First-principles data

Task: estimate the r2SCAN+rVV10 result for a self-standing TiO$_2$(111) film of 4 cationic layers derived from the bulk brookite structure (reference cell for hkl: 9.2 × 5.4 × 5.1 Å, adsorbate loading per face: 7 H$_2$O per 74 Å²) (remark: not checked against measurements; some molecules are loosely bound and turn easily; sensitive to the arrangement of H).
Answer: size of the vacuum-level shift from one face to the other 0.02 eV and ionization potential change ΔI compared with the bare slab (bulk valence band top to vacuum level, both faces averaged) -0.62 eV

Q: What does r2SCAN+rVV10 give for an isolated slab with 5 metal-atom layers built from bulk antipolar Pbca Hf$_{0.5}$Zr$_{0.5}$O$_2$ in the (211) orientation (3 HF adsorbed on each side of the slab per 90 Å² cell, Hf and Zr on alternating planes, indexed to a 10.0 × 5.2 × 5.1 Å bulk cell) (remark: not checked against measurements; sensitive to the arrangement of H)?
A: The size of the vacuum-level shift from one face to the other is 0.69 eV and the ionization potential change ΔI compared with the bare slab (bulk valence band top to vacuum level, both faces averaged) is 0.09 eV.

Task: estimate the PBEsol on r2SCAN+rVV10 geometries result for a free-standing (001) film of 6 cation layers cut from α-PbO2-type (Pbcn) GeO2 (indexed on a 4.3 × 5.3 × 4.8 Å cell, 2×1 cell, with 2 HF taken up on each face per 46 Å² cell) (remark: not checked against measurements; sensitive to the arrangement of H).
Answer: size of the vacuum-level shift from one face to the other 0.00 eV